Al5NbTi2 in I4/mmm was studied in r2SCAN, where its density equals 4.23 g/cc, its formation energy ΔEcp relative to the most competing phases equals 29 meV/atom, its cohesive energy per atom equals 4.65 eV atom⁻¹ and its density of states at the Fermi level equals 0.61 per eV per atom.

Within PBEsol, B2Fe in Pnma is found to have a density of 6.10 g/cc and a formation energy ΔEcp relative to the most competing phases of -68 meV/atom.

Within r2SCAN+U, F11Hf2NaV in C2/m is found to have a density of 4.94 g/cc and a formation energy ΔEcp relative to the most competing phases of -8 meV/atom.

V3AsTe3 in P63/m was studied in r2SCAN+rVV10, where its density equals 6.14 g/cc, its formation energy ΔEcp relative to the most competing phases equals 51 meV/atom, its cohesive energy per atom equals 4.18 eV atom⁻¹ and its density of states at the Fermi level equals 0.35 per eV per atom.